First-principles data

[r2SCAN+rVV10] Li2TlAlTe4 [I-4]: n-type DOS effective mass = 0.46 mₑ, effective density of states at the conduction band edge at 300 K = 7.9e+18 per cm³, energy separation between the two lowest conduction bands = 1.65 eV, hole effective mass mh* = 0.83 mₑ, valence-band density-of-states effective mass = 2.1 mₑ, effective density of states for holes at T = 300 K = 7.5e+19 per cm³
[r2SCAN+rVV10] LuHCl2 [P63/mmc]: n-type DOS effective mass = 1.8 mₑ, effective density of states at the conduction band edge at 300 K = 5.9e+19 per cm³, energy separation between the two lowest conduction bands = 0.00 eV, hole effective mass mh* = 1.3 mₑ, valence-band density-of-states effective mass = 1.4 mₑ, effective density of states for holes at T = 300 K = 4.2e+19 per cm³
[r2SCAN+rVV10] C3H3AgN2 [Pbca]: n-type DOS effective mass = 1.8 mₑ, effective density of states at the conduction band edge at 300 K = 6.2e+19 per cm³, energy separation between the two lowest conduction bands = 0.00 eV, hole effective mass mh* = 4.3 mₑ, valence-band density-of-states effective mass = 6.6 mₑ, effective density of states for holes at T = 300 K = 4.3e+20 per cm³
[r2SCAN+rVV10] LiAg2SbSe4 [I-4]: n-type DOS effective mass = 0.15 mₑ, effective density of states at the conduction band edge at 300 K = 1.5e+18 per cm³, energy separation between the two lowest conduction bands = 1.56 eV, hole effective mass mh* = 0.73 mₑ, valence-band density-of-states effective mass = 0.84 mₑ, effective density of states for holes at T = 300 K = 1.9e+19 per cm³
[r2SCAN+rVV10] Ba2Ce3S8 [C2/m]: n-type DOS effective mass = 33 mₑ, effective density of states at the conduction band edge at 300 K = 4.8e+21 per cm³, energy separation between the two lowest conduction bands = 0.00 eV, hole effective mass mh* = 2.2 mₑ, valence-band density-of-states effective mass = 3.5 mₑ, effective density of states for holes at T = 300 K = 1.6e+20 per cm³
[r2SCAN+rVV10] Fr2RbScBr6 [Fm-3m]: n-type DOS effective mass = 7.5 mₑ, effective density of states at the conduction band edge at 300 K = 5.1e+20 per cm³, energy separation between the two lowest conduction bands = 0.00 eV, hole effective mass mh* = 2.7 mₑ, valence-band density-of-states effective mass = 9.2 mₑ, effective density of states for holes at T = 300 K = 7e+20 per cm³
[DFT-r2SCAN] ScInWO6 [P-31c]: n-type DOS effective mass = 1.9 mₑ, effective density of states at the conduction band edge at 300 K = 6.4e+19 per cm³, energy separation between the two lowest conduction bands = 0.42 eV, hole effective mass mh* = 3.8 mₑ, valence-band density-of-states effective mass = 15 mₑ, effective density of states for holes at T = 300 K = 1.5e+21 per cm³
[DFT-r2SCAN] CaNiUS3 [Cmcm]: n-type DOS effective mass = 7.8 mₑ, effective density of states at the conduction band edge at 300 K = 5.4e+20 per cm³, energy distance to the next-lowest conduction band with the same spin orientation = 0.00 eV, energy of the opposite-spin conduction band minimum above the CBM = 0.38 eV, hole effective mass mh* = 2.1 mₑ, valence-band density-of-states effective mass = 1.8 mₑ
[DFT-r2SCAN] SrBe2Si2O7 [Pmn21]: n-type DOS effective mass = 0.46 mₑ, effective density of states at the conduction band edge at 300 K = 7.9e+18 per cm³, energy separation between the two lowest conduction bands = 1.19 eV, hole effective mass mh* = 4.1 mₑ, valence-band density-of-states effective mass = 6.5 mₑ, effective density of states for holes at T = 300 K = 4.2e+20 per cm³
[DFT-r2SCAN] α-SrCN2 [Pnma]: n-type DOS effective mass = 0.68 mₑ, effective density of states at the conduction band edge at 300 K = 1.4e+19 per cm³, energy separation between the two lowest conduction bands = 0.36 eV, hole effective mass mh* = 1.5 mₑ, valence-band density-of-states effective mass = 3.5 mₑ, effective density of states for holes at T = 300 K = 1.6e+20 per cm³
[DFT-r2SCAN] CaAl2Se2S2 [Cccm]: n-type DOS effective mass = 1.2 mₑ, effective density of states at the conduction band edge at 300 K = 3.3e+19 per cm³, energy separation between the two lowest conduction bands = 0.17 eV, hole effective mass mh* = 0.79 mₑ, valence-band density-of-states effective mass = 1.6 mₑ, effective density of states for holes at T = 300 K = 5e+19 per cm³
[DFT-r2SCAN] Sr2BN2H [Pnma]: n-type DOS effective mass = 2.8 mₑ, effective density of states at the conduction band edge at 300 K = 1.2e+20 per cm³, energy separation between the two lowest conduction bands = 0.00 eV, hole effective mass mh* = 1.5 mₑ, valence-band density-of-states effective mass = 1.4 mₑ, effective density of states for holes at T = 300 K = 4.3e+19 per cm³
[r2SCAN+rVV10] Rb2Pu2HfSe6 [C2/m]: n-type DOS effective mass = 7.4 mₑ, effective density of states at the conduction band edge at 300 K = 5e+20 per cm³, energy distance to the next-lowest conduction band with the same spin orientation = 0.00 eV, energy of the opposite-spin conduction band minimum above the CBM = 0.64 eV, hole effective mass mh* = 0.67 mₑ, valence-band density-of-states effective mass = 0.84 mₑ
[r2SCAN+U] Y2CrO5 [Pnma]: n-type DOS effective mass = 14 mₑ, effective density of states at the conduction band edge at 300 K = 1.3e+21 per cm³, energy distance to the next-lowest conduction band with the same spin orientation = 0.00 eV, hole effective mass mh* = 1.2 mₑ, valence-band density-of-states effective mass = 6.8 mₑ, effective density of states for holes at T = 300 K = 4.4e+20 per cm³
[DFT-r2SCAN] Cu5PS4Cl2 [Amm2]: n-type DOS effective mass = 0.55 mₑ, effective density of states at the conduction band edge at 300 K = 1e+19 per cm³, energy separation between the two lowest conduction bands = 0.51 eV, hole effective mass mh* = 2.1 mₑ, valence-band density-of-states effective mass = 5.0 mₑ, effective density of states for holes at T = 300 K = 2.8e+20 per cm³
[r2SCAN+rVV10] potassium dioxodithiomolybdate [C2/c]: n-type DOS effective mass = 3.7 mₑ, effective density of states at the conduction band edge at 300 K = 1.8e+20 per cm³, energy separation between the two lowest conduction bands = 0.38 eV, hole effective mass mh* = 1.8 mₑ, valence-band density-of-states effective mass = 4.6 mₑ, effective density of states for holes at T = 300 K = 2.5e+20 per cm³